First-principles data

According to r2SCAN+rVV10, the reaction [C4H7O2]* + Ru(tmm)(CO)3 → [C4H7O2]Ru(tmm)(CO)2* + CO (Ru(tmm)(CO)3 = tricarbonyl(trimethylenemethane)ruthenium) at a full inhibitor layer of butanoic acid (bound by nPrCOOH + NH2* → C4H7O2* + NH3; 4.3 per nm²), less one molecule per cell, on amorphous Si3N4, surface groups: 4.3 NH2/nm² + 4.3 NH/nm² (slab cell with a surface area of 1.16 nm²) (remark: not checked against measurements; an unconfirmed saddle; its edge-sharing tetrahedra may be unusually reactive; one patch of a glass that a learned potential made; the slab has a lower form) has a transition-state energy relative to the separated reactants of 1.58 eV and an activation energy from the adsorbed state of 2.18 eV. At the r2SCAN on r2SCAN+rVV10 geometries level, the reaction Si-N + HF → Si-F + H-N of one molecule with one Si-N bond in amorphous SiOCN network in which 11% of the atoms are hydrogen (simulation cell Si40O40N18C10H14) (one site chosen for a low-lying TS, bond length 1.73 Å, attacked Si neighbors: 2 O + 1 N + 1 C, leaving N neighbors: 3 Si, angles to the bond: 107°, 135°) (remark: barely checked against measurements; the glass is a bond-switching model; probably about 0.2 eV too low, to judge by coupled cluster on molecules; the highest of 2 saddles; the attacked bond doesn't fully break) shows a barrier height ΔE‡ relative to the infinitely separated molecule and glass of 0.18 eV and an energy barrier relative to the most stable pre-reaction complex at the bond of 0.67 eV. At the HSE06-D3(BJ)//r2SCAN+rVV10 level, the reaction [C6H6N]* + MoOF4 → F* + [C6H6N]MoOF3 at a full inhibitor layer of aniline (bound by aniline + OH* → C6H6N* + H2O; 4.5 per nm²), less one molecule per cell, on amorphous Al2O3 film surface with an areal OH density of 7.2/nm² (slab cell with a surface area of 1.11 nm²) (remark: not checked against measurements; from a constrained structure, not a true saddle; one patch of a glass that a learned potential made; the slab has a lower form) shows a transition-state energy relative to the separated reactants of -0.02 eV. At the r2SCAN+rVV10 level, the reaction MoCl5 → MoCl4* + Cl* at a full inhibitor layer of HCOOH (bound by HCOOH → CHO2* + ½ H2; 7.4 per nm²) on bare W(110) surface (slab cell with a surface area of 1.48 nm²) (remark: not checked against measurements; from a constrained structure, not a true saddle; the inhibitors move aside, over an unknown barrier; the top may be a constrained point on the way into the layer) shows a transition-state energy relative to the separated reactants of -0.88 eV and a TS energy on the inhibited surface relative to that on the uninhibited surface, each at its best site of 5.88 eV.